Task: estimate the mBJ result for Cu2GeMgSeTe3 (space group Cm, monoclinic).
Answer: mean electron mass 0.38 m_e

Q: What does HSE06+D3(BJ) give for Sb2O2Se (space group P21/m)?
A: The mean electron mass is 0.59 m_e.

Task: estimate the LDA+SOC result for LiScRhAs (space group F-43m).
Answer: mean electron mass 0.44 m_e

Q: What does DFT-r2SCAN give for AcCuF6 (space group C2/m, monoclinic) (remark: doubtful)?
A: The mean electron mass is 3.09 m_e.

Q: What does DFT-PBEsol give for TiSiC2 (space group Cm)?
A: The mean electron mass is 0.61 m_e.

Task: estimate the DFT-r2SCAN result for SrScCuTe3 (space group P21/m).
Answer: mean electron mass 0.55 m_e

Q: What does DFT-PBEsol give for AsGa7P6 (space group R3m, rhombohedral) (remark: doubtful)?
A: The mean electron mass is 0.30 m_e.

Q: What does SCAN+rVV10 give for NbV2Mn3Al6 (space group Imm2)?
A: The mean electron mass is 0.58 m_e.

Q: What does r2SCAN+D3(BJ) give for As2O5Zr (space group Cmc2_1, orthorhombic)?
A: The mean electron mass is 1.02 m_e.

Q: What does TM give for Al2InN4Sc (space group P2/m, monoclinic) (remark: doubtful)?
A: The mean electron mass is 0.56 m_e.

Task: estimate the DFT-HSE06 result for GeMoSi (space group P3_212, trigonal).
Answer: mean electron mass 0.45 m_e

Task: estimate the DFT-PBEsol result for F4Tl2Zn (space group I4/mmm, tetragonal).
Answer: mean electron mass 0.46 m_e